Computed values

## TaSi (space group P6$_3$/mmc), pressure: 4.5 GPa
LDA results
ΔV/V: -3.131 %

## BiPSeTe2 (space group R3m)
PET-MAD-S 1.6+D3(BJ) (machine-learned potential) results
volume: 28.1 A^3/atom

## BaAg$_2$ZrTe$_4$ (space group Cmm2), pressure: 1 GPa
PBE results
remark: without LO-TO splitting
highest phonon wavenumber at q = 0 (without LO–TO splitting): 238 cm-1

## GaSc3N4 (space group P-43m)
PBE results
volume: 13.9 A^3/atom

## In$_3$GaO$_6$ (space group R3), ε$_{biax}$ = -1.6% in the (10$\bar{1}$0) plane
PBEsol results
remark: doubtful
hole eff. mass (directional harmonic avg.): 2.634 m_e

## Pd$_2$Ni$_3$ (space group R$\bar{3}$m)
PBEsol results
D(E) averaged from about 0.2 eV below to about 0.2 eV above E$_F$: 1.715 states/eV per atom
degree of spin polarisation around E$_F$: -77.76 %
largest single-site spin moment (m$_{max}$): 0.840 μ_B

## V$_2$CO (space group R$\bar{3}$m), ε$_{biax}$ = -4.5% in the (0001) plane
PBEsol results
D(E) averaged from about 0.2 eV below to about 0.2 eV above E$_F$: 0.615 states/eV per atom
mean magnitude of the group velocity on the Fermi surface: 3.656 10⁵ m/s
strain energy per atom: 63.68 meV per atom
avg. in-plane stress (+ = tension): -26.12 GPa

## Y$_2$InGaO$_6$ (space group P$\bar{3}$m1)
MACE-MPA-0 (machine-learned potential) results
remark: without LO-TO splitting
highest phonon wavenumber at q = 0 (without LO–TO splitting): 619 cm-1